First-principles data

VASP (PBEsol with hybrid band edges) run on GaSe, doped with 10^16.5 cm⁻³ Zn, grown at 900 °C with anion share 0 (remark: an upper limit) finished: log10 p (cm^-3) = 0.0000
r2SCAN meta-GGA run on Sr4ZrTe2O12 in P-1 finished: mass density = 5.64 g/cm3, formation energy with respect to competing phases = 12 meV per atom, cohesion energy = 5.26 eV atom⁻¹
r2SCAN meta-GGA run on La6O12Th in P2/m finished: cell volume per atom = 16.4 Å³ per atom
HSE06 hybrid DFT run on AgTe2Y in P-421m finished: calculated smallest direct band-gap energy Eg,dir = 1.49 eV
r2SCAN meta-GGA run on Pb3Sb4O13 in R3m finished: mass density = 7.59 g/cm3, formation energy with respect to competing phases = 11 meV per atom, cohesion energy = 4.30 eV atom⁻¹
r2SCAN meta-GGA run on AlZn in P4/nmm, no spin finished: mass density = 5.06 g/cm3, cohesion energy = 2.51 eV atom⁻¹, density of states at the Fermi level = 0.274 per eV per atom
B3LYP-D3(BJ) saddle energies with OrbMol vibrations in transition-state theory run on SiMe3(N(CC(C)(F)F)C(C)C(F)(F)F), 300 °C finished: log (base 10) of the selectivity factor for oxide = 8.87
r²SCAN+rVV10 run on O6PbSn2(1 1 0) in P42/mnm finished: E_vac − E_VBM = 7.56 eV
r2SCAN meta-GGA run on Br2FRb in P4/mmm finished: EST(h⁺) = 0.62 eV, ε_STH − ε_VBM = 1.64 eV
DFT (PBEsol) run on PRhRu in Pnma finished: mass density = 10.00 g/cm3, density of states at the Fermi level = 0.56 per eV per atom
DFT (PBEsol) run on layer of MgZn3Se3Te on +0%-strained Ga2In2PAs3, starting with the cation plane finished: barrier layer strain (absolute value) = 0.0333 %
r2SCAN meta-GGA run on IrLaSi2(1 3 1) in Cmcm finished: vacuum work function = 3.67 eV